Relaxed structures from a DFT study of these cases:
- a regular As-As bond with added NH near the interface of Al2O3 on As-terminated GaAs(001)
- a regular As-As bond near the interface of Al2O3 on As-terminated GaAs(001)

They can include metastable forms and reference structures, such as a clean host or a free molecule. Learned potentials proposed many of the starting structures, and made any amorphous part.

A periodic cell (Al56As56Ga48H5NO78, charge +2), relaxed in r2SCAN:
244
Lattice="11.3358 0 0 0 11.3358 0 -0.0883 -0.3394 31.3893" pbc="T T T"
As 10.125 4.018 0.22
As 3.594 3.54 0.28
As 1.133 6.552 0.3
As 7.503 7.335 0.338
As 0.85 0.402 0.389
H 11.285 5.264 0.414
As 10.303 10.024 0.57
As 4.82 10.154 0.739
As 6.524 0.579 0.932
Ga 8.474 5.413 1.562
Ga 11.267 2.471 1.718
Ga 2.696 5.282 1.71
Ga 5.326 2.666 1.751
Ga 0.015 8.07 1.819
Ga 5.856 8.2 1.893
Ga 2.736 11.022 1.899
Ga 8.54 10.927 2.081
As 7.031 3.954 3.011
As 4.209 6.759 3.062
As 1.338 3.871 3.215
As 9.836 6.722 3.194
As 4.101 1.165 3.303
As 9.886 1.177 3.285
As 1.42 9.488 3.257
As 7.115 9.544 3.467
Ga 5.625 5.351 4.502
Ga 8.391 2.595 4.595
Ga 11.257 5.299 4.6
Ga 2.844 8.082 4.63
Ga 11.319 10.991 4.62
Ga 2.721 2.548 4.723
Ga 5.587 11.046 4.674
Ga 8.523 8.085 4.76
As 7.035 1.131 6.025
As 9.833 3.932 6.042
As 4.228 3.969 6.006
As 1.384 6.696 6.009
As 7.007 6.691 6.047
As 4.193 9.566 6.036
As 1.346 1.066 6.076
As 9.924 9.586 6.061
Ga 5.614 2.54 7.431
Ga 0.003 8.147 7.43
Ga 5.614 8.156 7.445
Ga 8.461 11.017 7.431
Ga 11.245 2.489 7.454
Ga 2.797 5.329 7.46
Ga 8.43 5.317 7.478
Ga 2.783 10.986 7.462
As 4.212 1.099 8.824
As 1.363 3.898 8.843
As 9.885 6.753 8.821
As 7.036 9.588 8.826
As 9.855 1.077 8.878
As 7.025 3.903 8.877
As 4.205 6.747 8.873
As 1.384 9.552 8.858
Ga 11.275 5.328 10.248
Ga 8.459 8.16 10.22
Ga 5.635 11.034 10.238
Ga 11.289 10.963 10.248
Ga 2.788 2.491 10.259
Ga 8.434 2.495 10.293
Ga 5.626 5.332 10.284
Ga 2.786 8.158 10.289
As 1.38 1.04 11.633
As 4.216 9.618 11.635
As 9.853 9.552 11.648
As 7.041 1.07 11.707
As 4.207 3.913 11.679
As 9.827 3.957 11.671
As 1.364 6.718 11.675
As 7.083 6.739 11.66
Ga 11.259 2.476 12.958
Ga 5.673 8.218 12.975
Ga 5.639 2.526 13.108
Ga 2.79 5.325 13.108
Ga 11.208 8.087 13.055
Ga 2.787 10.978 13.087
Ga 8.497 10.985 13.095
Ga 8.426 5.339 13.189
As 9.885 1.131 14.434
As 1.355 3.797 14.377
As 4.318 6.821 14.404
As 1.287 9.526 14.388
As 4.181 1.119 14.514
As 7.085 9.497 14.503
As 6.992 3.923 14.617
As 9.893 6.717 14.621
Ga 5.969 -0.038 15.635
Ga 2.799 8.172 15.725
Ga 0.031 11.096 15.825
Ga 11.235 5.049 15.882
Ga 8.52 2.506 15.975
Ga 2.752 2.551 15.979
Ga 5.482 5.347 15.994
Ga 8.514 8.185 16.096
As 1.935 6.099 16.919
As 9.629 10.054 17.103
As 1.618 0.838 17.358
As 10.116 3.58 17.444
As 3.693 4.389 17.388
As 7.07 1.048 17.454
As 7.051 6.684 17.489
As 2.958 10.048 17.46
H 5.946 2.106 17.552
H 0.975 8.729 17.679
H 1.559 6.465 18.328
N 1.556 9.24 18.334
Al 8.71 5.198 18.583
Al 10.035 9.894 19.435
Al 4.262 10.319 19.579
O 9.746 6.1 19.675
Al 6.405 7.411 19.719
O 10.817 8.369 19.948
O 5.068 8.749 19.988
O 5.392 0.327 20.084
O 8.2 4.321 20.13
O 8.395 10.16 20.115
Al 1.23 9.093 20.156
O 2.734 2.012 20.281
O 2.277 7.427 20.28
Al 7.271 0.113 20.435
O 5.487 3.254 20.427
O 2.694 10.507 20.36
O 0.033 10.725 20.422
Al 1.488 0.595 20.506
O 5.162 6.261 20.451
O 8.245 1.596 20.561
Al 4.447 1.806 20.596
O 0.272 1.995 20.646
O 0.374 4.647 20.634
Al 3.964 7.547 20.706
Al 7.252 3.073 20.826
O 2.866 4.675 20.84
Al 1.577 5.908 20.844
O 7.749 7.755 20.79
Al 9.903 4.759 20.921
Al 9.599 7.432 20.897
Al 1.551 3.285 20.961
Al 4.615 4.707 21.151
Al 9.998 1.655 21.294
Al 7.885 9.202 21.916
O 1.095 9.08 22.026
O 9.686 3.269 22.064
O 9.735 6.06 22.157
O 9.612 8.897 22.174
O 7.211 10.89 22.185
O 1.753 0.657 22.349
Al 10.969 10.116 22.321
O 4.413 1.675 22.36
O 3.798 7.733 22.439
O 10.126 0.396 22.508
O 1.332 6.395 22.545
O 7.015 2.891 22.603
O 1.5 3.474 22.915
O 4.873 4.527 22.866
Al 2.077 7.979 22.939
Al 3.393 0.378 23.035
O 4.164 10.245 23.068
O 6.694 8.495 23.192
Al 4.954 8.793 23.3
Al 8.577 3.051 23.424
Al 5.456 2.59 23.464
Al 1.38 1.845 23.615
Al 1.333 5.085 23.718
Al 7.526 0.219 23.81
Al 9.541 5.933 23.875
O 11.231 10.316 24.152
O 8.653 1.546 24.258
O 6.024 0.94 24.399
O 8.508 4.504 24.371
Al 10.074 0.394 24.485
O 2.775 1.152 24.53
O 8.757 7.37 24.479
O -0.026 1.807 24.613
Al 4.62 5.054 24.595
O 11.102 5.37 24.643
O 2.788 5.584 24.609
O 2.08 8.494 24.629
O 8.676 10.406 24.588
Al 6.752 7.647 24.844
O 4.973 3.322 24.967
O 6.295 5.917 25.043
O 4.945 8.218 24.97
Al 9.134 8.874 25.343
Al 0.793 9.509 25.369
Al 7.513 4.875 25.834
Al 3.492 8.991 25.796
Al 5.613 0.354 26.021
O 4.252 10.581 26.01
Al 2.858 0.527 26.199
O 7.589 8.502 26.283
O 10.748 8.739 26.285
Al -0.01 1.972 26.378
Al 10.827 5.122 26.443
Al 2.747 6.024 26.376
O 1.899 10.337 26.398
O 10.32 0.513 26.52
O 4.161 5.032 26.529
O 8.998 5.586 26.634
Al 4.745 3.379 26.735
O 1.704 1.852 26.849
O 7 0.051 26.945
O 4.474 1.516 26.865
O 10.643 3.468 26.973
O 6.583 3.823 26.983
O 1.136 5.613 26.958
O 3.153 7.678 26.969
Al 7.729 8.383 28.003
Al 11.132 8.69 28.093
Al 10.334 0.323 28.282
Al 8.842 5.623 28.407
O 3.752 3.139 28.452
O 7.447 6.717 28.531
Al 1.758 2.365 28.58
O 9.425 8.606 28.624
Al 6.951 0.122 28.656
Al 6.837 3.552 28.742
O 10.556 5.501 28.695
O 1.039 7.614 28.699
O 0.196 10.344 28.683
Al 4.457 1.386 28.756
O 11.179 1.785 28.784
Al 2.96 7.705 28.76
Al 10.57 3.545 28.944
O 8.53 3.966 28.936
Al 1.053 5.737 28.869
O 5.153 -0.247 29.014
O 6.252 1.921 29.026
O 8.809 0.03 29.145
O 2.67 0.884 29.098
O 1.076 3.9 29.133
O 2.907 5.899 29.104
O 7.126 9.522 29.24
O 4.85 7.782 29.294
O 5.68 4.84 29.418
O 2.944 9.423 29.386
Al 3.911 4.488 29.636
Al 1.755 10.741 29.55
Al 6.105 6.557 29.747
Al 4.758 9.537 29.734
Al 8.819 9.731 29.949
H 6.813 0.405 30.866

A periodic cell (Al56As56Ga48H5NO78, charge +2), relaxed in r2SCAN:
244
Lattice="11.3358 0 0 0 11.3358 0 -0.0883 -0.3394 31.3893" pbc="T T T"
As 10.128 4.029 0.218
As 3.587 3.541 0.288
As 1.138 6.568 0.3
As 7.508 7.349 0.342
As 0.853 0.416 0.383
H 11.291 5.273 0.405
As 10.306 10.041 0.574
As 4.82 10.174 0.742
As 6.525 0.599 0.925
Ga 8.481 5.432 1.57
Ga 11.274 2.494 1.718
Ga 2.7 5.302 1.706
Ga 5.327 2.685 1.756
Ga 0.024 8.092 1.821
Ga 5.86 8.224 1.895
Ga 2.735 11.05 1.904
Ga 8.54 10.954 2.075
As 7.028 3.982 3.017
As 4.207 6.786 3.059
As 1.338 3.901 3.216
As 9.84 6.751 3.198
As 4.101 1.193 3.31
As 9.883 1.206 3.279
As 1.421 9.518 3.265
As 7.118 9.575 3.466
Ga 5.622 5.382 4.506
Ga 8.393 2.624 4.596
Ga 11.262 5.333 4.605
Ga 2.852 8.113 4.633
Ga 11.315 11.026 4.622
Ga 2.72 2.586 4.727
Ga 5.59 11.078 4.677
Ga 8.526 8.121 4.763
As 7.028 1.173 6.029
As 4.215 4.016 6.014
As 9.828 3.972 6.04
As 1.379 6.741 6.014
As 6.996 6.737 6.046
As 4.193 9.606 6.039
As 1.327 1.118 6.075
As 9.914 9.634 6.068
Ga 5.606 2.583 7.433
Ga 0 8.194 7.436
Ga 2.769 11.033 7.442
Ga 8.45 11.063 7.444
Ga 11.234 2.54 7.47
Ga 2.794 5.383 7.475
Ga 8.427 5.361 7.47
Ga 5.618 8.202 7.461
As 4.177 1.153 8.808
As 9.861 6.812 8.813
As 1.377 9.62 8.849
As 9.829 1.138 8.894
As 1.341 3.967 8.858
As 7.009 3.965 8.868
As 4.189 6.818 8.89
As 7.026 9.646 8.85
Ga 8.463 8.21 10.249
Ga 11.276 11.015 10.247
Ga 5.58 11.086 10.231
Ga 2.776 2.548 10.256
Ga 8.396 2.555 10.306
Ga 5.628 5.397 10.284
Ga 11.261 5.41 10.259
Ga 2.786 8.254 10.304
As 1.358 1.102 11.632
As 6.945 1.148 11.687
As 4.201 3.973 11.658
As 9.789 4.043 11.661
As 1.335 6.841 11.671
As 7.043 6.825 11.681
As 9.869 9.609 11.665
As 4.193 9.706 11.69
Ga 11.218 2.533 12.924
Ga 2.813 5.442 13.021
Ga 8.374 10.995 13
Ga 11.273 8.222 13.149
Ga 5.656 8.297 13.058
Ga 2.775 11.1 13.146
Ga 5.572 2.587 13.161
Ga 8.407 5.427 13.189
As 1.344 3.937 14.249
As 9.722 1.184 14.271
As 4.231 6.892 14.422
As 7.061 9.629 14.527
As 4.144 1.201 14.624
As 6.96 4.014 14.616
As 9.859 6.832 14.623
As 1.358 9.671 14.553
Ga 11.111 11.158 15.688
Ga 11.28 5.186 15.761
Ga 8.408 2.468 15.908
Ga 2.786 2.852 15.894
Ga 2.897 8.3 15.943
Ga 5.699 11.117 15.946
Ga 5.476 5.461 15.996
Ga 8.514 8.312 16.113
As 0.873 1.603 17.033
As 1.881 6.219 16.958
As 10.185 3.564 17.216
As 4.546 9.457 17.238
As 9.516 10.234 17.197
As 3.676 4.533 17.432
As 7.008 1.175 17.482
H 5.883 2.244 17.545
As 7.143 6.654 17.502
H 0.735 11.015 18.166
H 1.34 6.444 18.349
N 1.22 0.54 18.419
Al 8.779 5.129 18.59
Al 10.038 9.811 19.472
Al 4.294 10.161 19.503
O 9.801 6.028 19.683
Al 6.421 7.367 19.749
O 10.926 8.281 19.926
O 5.358 0.232 20.094
O 8.282 4.202 20.087
O 8.378 10.062 20.132
O 2.607 10.218 20.119
O 2.276 7.423 20.249
O 5.148 8.692 20.219
Al 1.464 0.558 20.306
O 2.76 1.973 20.251
Al 7.256 0.045 20.417
O 5.511 3.192 20.41
O 5.164 6.191 20.442
Al 1.232 9.017 20.409
O 0.042 10.585 20.512
O 8.27 1.509 20.596
Al 4.464 1.738 20.569
O 0.398 4.577 20.616
O 0.26 1.952 20.683
Al 7.277 2.994 20.798
O 2.881 4.636 20.826
Al 1.588 5.856 20.808
Al 3.979 7.482 20.755
O 7.802 7.653 20.8
Al 9.941 4.683 20.941
Al 9.642 7.357 20.905
Al 1.576 3.216 20.964
Al 4.629 4.638 21.134
Al 10 1.603 21.333
Al 7.898 9.138 21.89
O 9.7 3.221 22.094
O 9.645 8.842 22.144
O 1.801 0.566 22.245
O 9.768 5.995 22.163
O 1.103 8.984 22.185
O 7.223 10.827 22.182
O 4.428 1.629 22.341
Al 10.977 10.077 22.382
O 10.139 0.346 22.544
O 1.337 6.31 22.522
O 3.789 7.614 22.491
O 7.026 2.857 22.583
O 1.519 3.392 22.897
O 4.874 4.463 22.855
Al 3.413 0.321 23.001
Al 2.097 7.845 23.046
O 4.146 10.167 22.986
O 6.709 8.432 23.177
Al 4.967 8.738 23.265
Al 5.461 2.558 23.439
Al 8.569 3.007 23.433
Al 1.362 1.73 23.535
Al 1.338 4.997 23.702
Al 7.53 0.165 23.799
Al 9.554 5.883 23.882
O 11.238 10.281 24.197
O 8.645 1.502 24.265
O 6.022 0.889 24.376
O 8.508 4.464 24.373
Al 10.068 0.355 24.518
O 2.748 1.066 24.488
O 8.784 7.332 24.473
O -0.014 1.758 24.588
Al 4.625 5.007 24.581
O 11.116 5.31 24.639
O 2.786 5.556 24.587
O 8.682 10.359 24.595
O 2.084 8.421 24.704
Al 6.758 7.611 24.836
O 4.992 3.277 24.957
O 6.297 5.881 25.031
O 4.961 8.196 24.955
Al 9.144 8.829 25.354
Al 0.804 9.469 25.41
Al 7.513 4.843 25.831
Al 3.522 8.947 25.811
Al 5.616 0.321 26.003
O 4.255 10.55 25.979
Al 2.859 0.492 26.177
Al 0.01 1.948 26.347
O 7.598 8.452 26.285
O 10.751 8.7 26.308
Al 10.838 5.091 26.446
Al 2.755 5.999 26.363
O 1.907 10.31 26.427
O 10.328 0.497 26.519
O 4.159 4.991 26.502
O 9.003 5.553 26.627
Al 4.751 3.344 26.726
O 4.472 1.48 26.846
O 1.715 1.825 26.837
O 7 0.016 26.93
O 10.658 3.433 26.965
O 6.584 3.797 26.982
O 1.149 5.591 26.951
O 3.195 7.637 26.985
Al 7.735 8.351 28.009
Al 11.135 8.659 28.114
Al 10.342 0.302 28.282
O 3.774 3.111 28.443
Al 8.848 5.591 28.4
O 7.454 6.685 28.537
Al 6.954 0.091 28.641
Al 1.753 2.331 28.573
O 9.427 8.575 28.64
Al 4.46 1.356 28.741
Al 6.842 3.523 28.739
O 10.566 5.473 28.674
O 1.053 7.585 28.697
O 0.198 10.318 28.69
O 11.19 1.758 28.793
Al 2.974 7.674 28.773
Al 10.578 3.517 28.941
O 8.538 3.933 28.926
Al 1.066 5.709 28.861
O 5.155 -0.278 28.997
O 6.258 1.889 29.01
O 8.812 0.005 29.133
O 2.676 0.862 29.096
O 1.084 3.874 29.124
O 2.917 5.867 29.105
O 7.129 9.5 29.234
O 4.857 7.757 29.314
O 5.692 4.813 29.426
O 2.948 9.396 29.393
Al 3.922 4.458 29.635
Al 1.762 10.718 29.551
Al 4.762 9.516 29.742
Al 6.114 6.531 29.76
Al 8.818 9.711 29.954
H 6.804 0.424 30.857

A periodic cell (Al56As56Ga48H5NO78, charge -1, net moment 1 μB), relaxed in r2SCAN:
244
Lattice="11.3358 0 0 0 11.3358 0 -0.0883 -0.3394 31.3893" pbc="T T T"
As 9.637 3.458 0.034
As 3.651 3.539 0.234
As 1.155 6.552 0.258
As 7.528 7.282 0.287
As 0.897 0.397 0.351
H 0.089 5.493 0.486
As 10.331 10.023 0.53
As 4.86 10.141 0.722
As 6.571 0.582 0.903
Ga 8.588 5.271 1.383
Ga 11.192 2.505 1.592
Ga 5.392 2.679 1.731
Ga 2.728 5.273 1.675
Ga 0.053 8.078 1.801
Ga 5.914 8.174 1.865
Ga 2.771 11.018 1.871
Ga 8.596 10.941 2.062
As 7.095 3.962 2.999
As 4.262 6.734 3.044
As 1.342 3.846 3.136
As 9.863 6.675 3.11
As 1.464 9.486 3.248
As 4.146 1.164 3.274
As 9.963 1.161 3.279
As 7.171 9.534 3.436
Ga 5.681 5.326 4.494
Ga 11.304 5.292 4.548
Ga 8.446 2.568 4.573
Ga 2.901 8.07 4.613
Ga 0.029 10.978 4.629
Ga 2.74 2.549 4.674
Ga 8.579 8.044 4.709
Ga 5.639 11.034 4.655
As 7.091 1.11 6.024
As 4.262 3.948 5.996
As 9.896 3.92 6.028
As 1.436 6.674 5.997
As 7.066 6.679 6.044
As 4.261 9.549 6.037
As 1.405 1.061 6.077
As 9.972 9.546 6.052
Ga 5.663 2.519 7.428
Ga 0.065 8.126 7.433
Ga 8.521 10.987 7.437
Ga 11.308 2.486 7.466
Ga 2.855 5.317 7.467
Ga 8.499 5.303 7.474
Ga 5.693 8.144 7.466
Ga 2.85 10.976 7.459
As 4.276 1.077 8.844
As 9.952 6.736 8.84
As 9.92 1.055 8.893
As 1.429 3.891 8.879
As 7.087 3.886 8.877
As 4.272 6.734 8.896
As 1.455 9.539 8.862
As 7.121 9.567 8.874
Ga 2.861 2.467 10.294
Ga 8.491 2.477 10.31
Ga 0.015 5.336 10.289
Ga 5.704 5.309 10.312
Ga 8.563 8.139 10.29
Ga 2.868 8.164 10.318
Ga 0.03 10.939 10.276
Ga 5.698 11.013 10.277
As 1.457 1.006 11.68
As 7.105 1.054 11.742
As 4.298 3.875 11.717
As 9.894 3.944 11.686
As 1.44 6.744 11.72
As 7.152 6.721 11.708
As 9.978 9.533 11.73
As 4.291 9.607 11.701
Ga -0.024 2.449 12.976
Ga 2.888 5.327 13.102
Ga 5.759 8.201 13.067
Ga 8.542 10.942 13.131
Ga 5.707 2.478 13.199
Ga 8.519 5.322 13.233
Ga 0.051 8.134 13.213
Ga 2.884 10.987 13.187
As 1.432 3.8 14.35
As 9.941 1.096 14.445
As 4.362 6.785 14.445
As 4.319 1.039 14.64
As 1.51 9.542 14.637
As 7.168 9.511 14.557
As 7.085 3.899 14.673
As 9.972 6.726 14.673
Ga 2.93 2.639 15.911
Ga 0.02 5.069 15.872
Ga 0.056 11.088 15.892
Ga 8.545 2.394 16.036
Ga 5.609 5.379 16.035
Ga 3.07 8.168 16.008
Ga 5.786 10.909 16.029
Ga 8.585 8.188 16.157
As 2.029 6.074 16.968
As 9.588 10.169 17.146
As 1.23 1.446 17.278
As 10.136 3.624 17.403
As 3.815 4.374 17.408
As 7.062 1.037 17.542
As 4.679 9.272 17.475
H 5.947 2.111 17.618
As 7.105 6.702 17.564
H 1.59 10.721 18.33
H 1.595 6.334 18.378
Al 8.685 5.203 18.633
N 2.026 0.251 18.656
Al 3.745 10.752 19.099
Al 9.944 9.88 19.443
O 9.749 6.071 19.709
Al 6.251 7.546 19.82
O 5.023 0.498 19.944
O 10.758 8.356 19.92
O 8.289 10.198 20.076
O 8.136 4.332 20.164
O 4.803 6.495 20.16
O 1.996 7.39 20.178
O 2.809 9.651 20.178
Al 7.087 0.165 20.253
Al 1.267 0.733 20.389
O 2.576 2.127 20.352
Al 1.08 8.963 20.397
O 0.059 10.641 20.404
O 5.352 3.44 20.501
Al 3.717 8.035 20.545
O 8.067 1.654 20.599
O 0.071 2.038 20.639
Al 4.298 1.997 20.613
O 0.268 4.648 20.715
O 7.763 7.704 20.721
O 5.382 8.824 20.819
Al 7.095 3.157 20.878
O 2.744 4.697 20.891
Al 1.476 5.914 20.901
Al 9.536 7.415 20.908
Al 1.438 3.339 21.033
Al 9.816 4.76 20.978
Al 4.478 5.018 21.113
Al 9.8 1.692 21.316
Al 7.761 9.243 21.74
O 9.564 3.287 22.117
O 9.511 8.952 22.098
O 7.091 10.956 22.081
O 1.71 0.589 22.221
O 9.665 6.068 22.19
O 0.936 9.031 22.175
O 3.564 7.785 22.316
O 4.34 1.682 22.368
Al 10.847 10.128 22.385
O 10.041 0.406 22.474
O 1.21 6.383 22.604
O 6.877 2.938 22.667
O 4.855 5.123 22.781
Al 5.001 8.771 22.819
O 1.416 3.426 22.941
Al 3.337 0.316 22.969
Al 1.989 7.94 23.041
O 6.767 8.558 23.143
O 4.143 10.219 23.131
Al 8.458 3.065 23.467
Al 1.288 1.759 23.563
Al 5.454 2.328 23.554
Al 7.482 0.138 23.728
Al 1.279 5.051 23.751
Al 9.518 5.922 23.908
O 8.542 1.525 24.228
O 11.156 10.372 24.177
O 5.976 0.818 24.417
O 8.481 4.504 24.418
O 2.686 1.075 24.457
Al 4.627 5.182 24.509
O 8.77 7.377 24.471
Al 9.981 0.419 24.56
O 11.24 1.798 24.606
O 2.709 5.614 24.622
O 8.632 10.408 24.581
O 11.059 5.331 24.673
Al 6.719 7.667 24.724
O 4.928 8.114 24.67
O 2.028 8.587 24.688
O 4.883 3.375 24.801
O 6.316 5.951 25.077
Al 9.088 8.873 25.333
Al 0.748 9.613 25.418
Al 3.623 8.842 25.581
Al 7.501 4.919 25.87
Al 5.518 0.21 26.027
O 4.111 10.485 26.025
Al 2.76 0.556 26.171
O 7.521 8.514 26.232
O 10.698 8.774 26.278
Al -0.047 2.001 26.387
Al 2.718 5.988 26.39
O 10.214 0.57 26.516
O 4.162 5.032 26.465
Al 10.793 5.113 26.475
O 1.609 10.611 26.489
Al 4.714 3.371 26.607
O 8.997 5.637 26.652
O 4.429 1.486 26.765
O 1.698 2.004 26.759
O 6.916 -0.048 26.939
O 6.535 3.782 26.902
O 3.194 7.668 26.883
O 10.582 3.474 27.006
O 1.101 5.604 26.973
Al 7.67 8.402 27.955
Al 11.083 8.692 28.076
Al 10.3 0.332 28.272
O 3.742 3.139 28.372
Al 8.824 5.669 28.429
Al 1.737 2.396 28.515
O 7.394 6.74 28.482
Al 6.915 0.118 28.648
O 1.03 7.636 28.633
O 9.372 8.582 28.596
Al 4.425 1.395 28.69
O 11.22 1.767 28.718
Al 6.778 3.565 28.682
O 10.533 5.509 28.749
Al 2.952 7.728 28.675
O 0.112 10.33 28.71
O 6.216 1.919 28.948
O 8.43 4.036 28.886
Al 1.03 5.754 28.888
O 5.111 -0.234 29
O 2.639 0.896 28.995
O 2.9 5.909 29.004
O 8.772 0.015 29.111
Al 10.558 3.541 29.06
O 1.077 3.908 29.151
O 7.087 9.523 29.224
O 5.636 4.86 29.346
O 4.821 7.793 29.261
O 2.92 9.435 29.33
Al 1.723 10.753 29.47
Al 3.884 4.491 29.561
Al 6.078 6.564 29.712
Al 4.726 9.545 29.715
Al 8.79 9.714 29.929
H 6.858 0.415 30.837

A periodic cell (Al56As56Ga48H5NO78, charge +1, net moment 1 μB), relaxed in r2SCAN:
244
Lattice="11.3358 0 0 0 11.3358 0 -0.0883 -0.3394 31.3893" pbc="T T T"
As 9.622 3.458 0.05
As 3.63 3.515 0.28
As 1.111 6.519 0.276
As 7.543 7.305 0.316
As 0.871 0.403 0.387
H 0.046 5.464 0.527
As 10.33 10.021 0.564
As 4.856 10.15 0.745
As 6.564 0.585 0.926
Ga 8.577 5.276 1.388
Ga 11.163 2.515 1.619
Ga 2.701 5.268 1.691
Ga 5.38 2.673 1.754
Ga 0.035 8.067 1.808
Ga 5.899 8.176 1.873
Ga 2.757 11.018 1.883
Ga 8.575 10.938 2.078
As 7.073 3.972 2.995
As 4.235 6.738 3.037
As 1.313 3.848 3.149
As 9.837 6.676 3.114
As 1.44 9.483 3.243
As 4.123 1.163 3.283
As 9.936 1.161 3.288
As 7.143 9.535 3.447
Ga 5.647 5.327 4.476
Ga 11.268 5.294 4.543
Ga 8.409 2.573 4.556
Ga 2.868 8.068 4.596
Ga 0.001 10.971 4.613
Ga 5.604 11.034 4.647
Ga 2.708 2.544 4.668
Ga 8.547 8.039 4.701
As 7.05 1.12 6.005
As 9.85 3.925 6.011
As 4.224 3.953 5.977
As 1.396 6.682 5.98
As 7.023 6.68 6.027
As 9.937 9.546 6.034
As 4.211 9.555 6.017
As 1.367 1.057 6.061
Ga 5.621 2.527 7.394
Ga 11.26 2.483 7.419
Ga 2.807 5.317 7.426
Ga 8.449 5.303 7.445
Ga 0.021 8.126 7.404
Ga 5.635 8.145 7.416
Ga 2.804 10.976 7.437
Ga 8.478 10.993 7.387
As 4.227 1.092 8.814
As 9.867 1.063 8.847
As 1.372 3.891 8.826
As 9.9 6.737 8.808
As 1.4 9.542 8.841
As 7.055 9.579 8.808
As 7.034 3.893 8.854
As 4.217 6.739 8.851
Ga 2.8 2.486 10.233
Ga 11.289 5.313 10.229
Ga 8.476 8.149 10.196
Ga 5.656 11.025 10.211
Ga 11.303 10.956 10.216
Ga 8.448 2.481 10.255
Ga 5.638 5.324 10.254
Ga 2.802 8.146 10.266
As 1.388 1.035 11.616
As 7.096 6.731 11.647
As 9.867 9.547 11.632
As 4.241 9.609 11.622
As 7.055 1.066 11.693
As 4.216 3.914 11.666
As 9.837 3.936 11.655
As 1.373 6.711 11.664
Ga 11.272 2.464 12.947
Ga 11.222 8.081 13.034
Ga 5.69 8.204 12.967
Ga 5.652 2.527 13.083
Ga 2.798 5.32 13.092
Ga 2.809 10.976 13.05
Ga 8.511 10.977 13.069
Ga 8.435 5.318 13.157
As 9.879 1.129 14.433
As 1.357 3.796 14.373
As 4.325 6.82 14.404
As 1.311 9.527 14.363
As 4.185 1.125 14.495
As 7.095 9.51 14.505
As 6.998 3.922 14.609
As 9.897 6.699 14.597
Ga 5.964 -0.024 15.622
Ga 2.813 8.181 15.722
Ga 0.089 11.133 15.766
Ga 11.235 5.042 15.876
Ga 8.526 2.518 15.97
Ga 2.763 2.553 15.964
Ga 5.486 5.343 15.99
Ga 8.487 8.127 16.051
As 1.94 6.094 16.915
As 9.857 9.845 17.082
As 1.631 0.843 17.353
As 7.096 1.028 17.441
As 3.696 4.388 17.387
As 10.112 3.59 17.454
As 7.046 6.68 17.514
As 2.961 10.049 17.478
H 6.008 2.101 17.58
H 1.098 8.575 17.746
H 1.568 6.444 18.332
N 1.539 9.255 18.352
Al 8.711 5.203 18.613
Al 10.045 9.913 19.469
Al 4.258 10.336 19.606
O 9.737 6.114 19.708
Al 6.396 7.433 19.743
O 10.815 8.38 19.968
O 5.056 8.761 20.006
O 5.396 0.345 20.101
O 8.405 10.204 20.055
O 8.197 4.33 20.157
Al 1.229 9.109 20.184
O 2.729 2.023 20.306
O 2.265 7.432 20.295
O 2.686 10.525 20.376
O 0.042 10.738 20.435
Al 7.279 0.118 20.46
Al 1.485 0.612 20.549
O 5.483 3.271 20.451
O 5.155 6.277 20.471
O 8.235 1.611 20.586
Al 4.444 1.822 20.623
O 0.265 2.008 20.671
O 0.365 4.658 20.665
Al 3.952 7.56 20.73
O 7.74 7.789 20.813
Al 7.247 3.087 20.862
O 2.861 4.687 20.867
Al 1.57 5.917 20.881
Al 9.595 7.449 20.926
Al 1.544 3.296 21.004
Al 9.895 4.777 20.964
Al 4.611 4.724 21.185
Al 9.992 1.672 21.328
O 1.086 9.088 22.048
Al 7.866 9.181 21.998
O 9.677 3.283 22.095
O 9.723 6.079 22.195
O 9.605 8.92 22.181
O 7.23 10.88 22.198
O 1.749 0.673 22.379
O 4.409 1.691 22.382
Al 10.966 10.133 22.36
O 10.125 0.407 22.527
O 3.778 7.743 22.461
O 7.011 2.899 22.633
O 1.318 6.4 22.577
O 1.492 3.484 22.948
O 4.875 4.553 22.893
Al 2.059 7.984 22.973
O 4.187 10.265 23.023
Al 3.394 0.388 23.061
O 6.67 8.491 23.225
Al 4.929 8.801 23.331
Al 5.454 2.591 23.497
Al 8.573 3.063 23.463
Al 1.377 1.854 23.664
Al 7.532 0.224 23.833
Al 1.318 5.097 23.769
Al 9.536 5.944 23.926
O 11.234 10.331 24.177
O 8.653 1.55 24.28
O 6.024 0.944 24.411
O 8.493 4.516 24.398
Al 10.077 0.405 24.545
O 8.747 7.395 24.487
O 2.779 1.152 24.55
Al 4.608 5.063 24.631
O 2.779 5.601 24.641
O 2.069 8.517 24.649
O 8.674 10.405 24.598
O -0.03 1.817 24.657
O 11.093 5.383 24.687
Al 6.729 7.653 24.884
O 4.935 3.32 24.982
O 4.923 8.226 24.994
O 6.289 5.924 25.071
Al 9.121 8.88 25.38
Al 0.784 9.524 25.406
Al 3.471 9.005 25.836
Al 7.507 4.885 25.877
Al 5.612 0.361 26.042
O 4.255 10.589 26
Al 2.864 0.544 26.23
O 7.57 8.521 26.299
O 10.739 8.746 26.305
Al -0.022 1.981 26.445
Al 2.742 6.021 26.425
O 1.912 10.343 26.419
O 10.316 0.493 26.52
O 4.168 5.041 26.541
Al 10.819 5.125 26.518
O 8.991 5.627 26.64
O 1.715 1.877 26.845
Al 4.732 3.381 26.759
O 4.47 1.514 26.877
O 7.003 0.055 26.956
O 10.604 3.47 26.998
O 6.562 3.814 26.987
O 1.141 5.6 26.993
O 3.145 7.684 26.989
Al 7.707 8.395 28.022
Al 11.12 8.675 28.125
Al 10.332 0.3 28.291
Al 8.835 5.66 28.42
O 3.744 3.144 28.453
O 7.414 6.729 28.511
Al 1.749 2.368 28.588
O 9.407 8.593 28.636
Al 6.95 0.133 28.673
O 11.207 1.763 28.724
O 10.552 5.515 28.69
O 1.04 7.615 28.712
O 0.196 10.329 28.685
Al 4.45 1.391 28.781
Al 6.819 3.564 28.762
Al 2.956 7.707 28.784
O 8.485 4.023 28.903
Al 1.046 5.734 28.93
O 5.147 -0.245 29.013
O 6.24 1.925 29.025
O 8.808 0.006 29.138
O 2.666 0.88 29.085
Al 10.543 3.529 29.072
O 2.912 5.895 29.096
O 1.063 3.89 29.172
O 4.842 7.783 29.304
O 7.108 9.528 29.256
O 5.662 4.849 29.418
O 2.946 9.426 29.395
Al 1.752 10.739 29.567
Al 3.904 4.487 29.652
Al 4.764 9.54 29.748
Al 6.1 6.56 29.756
Al 8.805 9.72 29.977
H 6.856 0.415 30.862
